Computed values

When α′-CoFe is calculated with RPA@PBEsol (remark: doubtful: it includes the strain energy of another functional's geometry), the formation energy is -0.11 eV per atom.
We ran WC on KAgBr2 (space group P4/mmm) (1 + 1 superlattice) and found that its formation energy is -1.00 eV per atom.
We ran DFT-PBEsol on lead hafnate (space group #38) and found that its formation energy is -2.56 eV per atom.
When dysprosium trihydride (space group #194) is calculated with DFT-r2SCAN, the formation energy is -0.59 eV per atom.
When BeHgSiGeAs4 (space group #82) (1 + 1 superlattice) is calculated with DFT-r2SCAN, the formation energy is -0.12 eV per atom.
When BaPt2CuAgAu (space group Cccm) (1 + 1 superlattice) is calculated with DFT-r2SCAN, the formation energy is -0.38 eV per atom.
When BaSrZn4Bi4 (space group #59) (2 + 2 superlattice) is calculated with DFT-PBEsol, the formation energy is -0.35 eV per atom.
We ran DFT-r2SCAN on MnNiSi (space group #62) and found that its formation energy is -0.54 eV per atom.
We ran OFR2 on W2Co5Ir5 (space group #47) (1 + 1 superlattice) (remark: doubtful: it includes the strain energy of another functional's geometry) and found that its formation energy is -0.08 eV per atom.
We ran DFT-HSE06 on HfCuGa (space group #194) and found that its formation energy is -0.41 eV per atom.
We ran DFT-HSE06 on HfTiO (space group #10) (1 + 1 superlattice) (remark: doubtful: it includes the strain energy of another functional's geometry) and found that its formation energy is -1.84 eV per atom.
When ZrTiPt2Ni2Cd2 (space group #115) (2 + 2 superlattice) is calculated with AM05 (remark: doubtful: it includes the strain energy of another functional's geometry), the formation energy is -0.46 eV per atom.
We ran DFT-r2SCAN on Sr2GaNbO6 (space group #225) and found that its formation energy is -3.02 eV per atom.
When Ca6SnGeO2 (space group #51) (2 + 2 superlattice) is calculated with SOGGA, the formation energy is -1.63 eV per atom.
We ran DFT-r2SCAN on Co2CuAl3 (space group #65) (remark: doubtful: it includes the strain energy of another functional's geometry) and found that its formation energy is -0.43 eV per atom.
We ran DFT-r2SCAN on MgHfZr (space group #10) (1 + 1 superlattice) and found that its formation energy is 0.04 eV per atom.
When CdHgSeS (space group #160) (1 + 1 superlattice) is calculated with DFT-PBEsol, the formation energy is -0.28 eV per atom.
When AgGa3P2Se2 (space group #115) is calculated with DFT-HSE06, the formation energy is -0.53 eV per atom.
When V5Cu (space group #123) is calculated with DFT-HSE06, the formation energy is 0.08 eV per atom.
When Fe2Co2Ni3Pd3 (space group Pm) (1 + 1 superlattice) is calculated with TM (remark: doubtful: it includes the strain energy of another functional's geometry), the formation energy is 0.04 eV per atom.
We ran DFT-r2SCAN on MoFeIr2 (space group #123) and found that its formation energy is -0.05 eV per atom.
When FePdNi2 (space group #123) is calculated with DFT-PBEsol, the formation energy is -0.05 eV per atom.
We ran DFT-r2SCAN on Cs2Al2BiAsH2 (space group P3m1) (1 + 1 superlattice) and found that its formation energy is -0.44 eV per atom.
When RuSn2 (space group #140) is calculated with DFT-r2SCAN, the formation energy is -0.09 eV per atom.